PBEsol run on Ti2CoPb (space group F-43m) finished: elastic stiffness coefficient c12 = 117.7 GPa, elastic stiffness coefficient c44 = 48.88 GPa, maximum site-projected spin moment = 1.464 μ_B, Poisson's ratio (Voigt–Reuss–Hill average) = 0.372, polycrystalline longitudinal elastic wave velocity v_l = 4.449 km s⁻¹, aggregate shear-wave velocity V_S = 2.011 km s⁻¹
r2SCAN run on β-cristobalite SiO2 (space group I-42d) finished: lowest optical-branch frequency at the BZ center (negative for an imaginary mode) = 140.4 cm-1, mean phonon thermal conductivity κ_ph at a temperature of 300 K = 11.40 W/(m K), basal-plane (⊥ c) lattice thermal conductivity at T = 300 K = 11.67 W/(m K), lattice contribution to the c-axis thermal conductivity at 300 K = 10.85 W/(m K), average lattice thermal conductivity of the isotopically pure crystal at 300 K = 11.42 W/(m K) [expt.: SiO2 (amorphous, vitreous silica): thermal conductivity 1.4 W/(m K) (298 K); SiO2 (low quartz, P3121): thermal conductivity 6.2 W/(m K) (single crystal, in the basal plane, 298 K); SiO2 (α-quartz, P3121): thermal conductivity 10.4 W/(m K) (single crystal, along c, 300 K)]
PBEsol run on NbCrMo (space group Imma, #74) finished: average volume per atom = 15.1 Å³/atom
r2SCAN run on Li3ScAs2 (space group P-3m1, #164) finished: D_calc = 3.743 g cm⁻³, mean nearest-neighbor separation = 2.557 Å, lattice parameter a = 4.128 Å, cell length c = 6.481 Å, average distance from the Sc site to its 6 nearest neighbors = 2.847 Å
PBEsol+SOC run on Mo2TiS3Se3 (space group R3, #146), cell parameters taken from Zr2TiS3Se3 finished: maximum site-projected spin moment = 0.989 μ_B, largest magnitude of the atomic orbital moment μ_L = 0.045 μ_B
r2SCAN+D3(BJ) run on IBrCl2 (space group P-1) finished: average volume per atom = 31.9 Å³/atom
r2SCAN+rVV10 run on Sn2OBr2 (space group C2/m, #12) finished: hole conductivity effective mass (directional harmonic mean) = 0.729 m_e
HSE06 run on Si4GeSn3 (space group P2, #3), uniaxial strain ε = +1.2% along [001] (remark: doubtful) finished: calculated band gap = 0.25 eV
AM05 run on RbOsF6 (space group R-3, #148) finished: average volume per atom = 17.7 Å³/atom
HSE06 run on Mo2CrMn3 (space group R-3m, #166), +0.5% (0001) biaxial strain finished: average volume per atom = 12.1 Å³/atom
r2SCAN run on Ti3In (space group Pm-3n, #223) finished: average volume per atom = 18.0 Å³/atom
MACE-MPA-0 (machine-learned potential) run on Pd3Cu2AuIn6 (space group R-3, #148) finished: G_H = 10.25 GPa, Hill-averaged Young's modulus = 29.32 GPa, maximum zone-centre vibrational frequency of the computational cell = 178.8 cm-1, energy of mixing ΔE_mix (reference states: PdAuIn2 and PdCuIn2, both in space group P-3m1) = 6.721 meV atom⁻¹, Poisson's ratio (Voigt–Reuss–Hill average) = 0.430
r2SCAN run on dipotassium polonide (space group I4/mmm, #139) finished: mean high-frequency relative permittivity = 3.579, static refractive index n(0) averaged over directions = 1.892, Δn (n_e − n_o) = 0.000
PBEsol run on Au2ZnSiSe2S2 (space group C2, #5) finished: average distance from the Au site to its 4 nearest neighbors = 2.612 Å
sX-LDA run on SnGeSi4 (space group P3m1, #156), uniaxial strain ε = +1.6% along [0001] finished: density of states N(E) averaged over approximately E_F ± 0.4 eV = 0.086 states/eV per atom
PET-OMat-S (machine-learned potential) run on Cu2RhAl3 (space group Cmmm, #65) finished: bulk modulus K = 138 GPa
TM run on MgScCu2 (space group Fm-3m, #225) finished: average volume per atom = 15.7 Å³/atom
r2SCAN+D3(BJ) run on HgZn5S3Se3 (space group P3m1, #156) finished: ΔH_f = -0.77 eV/atom
PBEsol run on chalcopyrite ZnSiP2 (space group I-42d), -2% uniaxial strain along [110] (remark: doubtful) finished: mean high-frequency relative permittivity = 10.87, static refractive index n(0) averaged over directions = 3.296 [expt.: unstrained ZnSiP2 (I-42d): electronic permittivity 9.68 (along c, 300 K, infrared reflectivity), refractive index 3.31 (at 600 nm, in the basal plane, 300 K)]
MACE-MPA-0 (machine-learned potential) run on Ba3BeN2O (space group P4/mmm, #123) finished: average volume per atom = 20.9 Å³/atom
OFR2 run on TiRu3RhAl3 (space group Amm2, #38) finished: density of states N(E) averaged over approximately E_F ± 0.2 eV = 0.484 states/eV per atom
r2SCAN run on LiCd2GaTe4 (space group I-42m, #121) finished: calculated band gap = 1.73 eV
r2SCAN run on MoPt3 (space group R-3m, #166) finished: density of states N(E) averaged over approximately E_F ± 0.2 eV = 0.770 states/eV per atom, average electron speed at the Fermi level = 5.664 10⁵ m/s
r2SCAN run on AlGa5N6 (space group R3, #146) finished: D_calc = 5.651 g cm⁻³, mean nearest-neighbor separation = 1.923 Å, lattice parameter a = 5.497 Å, cell length c = 15.48 Å, average distance from the Ga site to its 4 nearest neighbors = 1.951 Å
r2SCAN run on B5P4Sb (space group Imm2, #44) finished: D_calc = 3.895 g cm⁻³, mean nearest-neighbor separation = 1.982 Å, lattice parameter a = 3.302 Å, b lattice parameter = 16.54 Å, cell length c = 4.679 Å, average distance from the B site to its 4 nearest neighbors = 2.029 Å
PBEsol run on Ti3Si4C7 (space group R3m), -1% biaxial strain in the (10-10) plane finished: strain energy = 3.017 meV atom⁻¹, average in-plane normal stress (+ tensile, − compressive) = -4.294 GPa
PBEsol run on YLuVAsO8 (space group I-4m2, #119) finished: ΔH_f = -2.75 eV/atom
rev-vdW-DF2 run on MgIrCuAl (space group F-43m, #216) finished: bulk modulus K = 143 GPa
OFR2 run on MoNi2 (space group Fd-3m, #227) finished: ΔH_f = -0.02 eV/atom
HSE06 run on ZrAuGa2 (space group P4/mmm, #123) finished: average volume per atom = 17.5 Å³/atom
PBEsol run on LaPd2Sb (space group R-3m) (remark: without LO-TO splitting) finished: highest optical phonon frequency at Γ = 176 cm-1
HSE06 run on BaCa4Cd (space group P4/mmm, #123) finished: density of states N(E) averaged over approximately E_F ± 0.4 eV = 0.877 states/eV per atom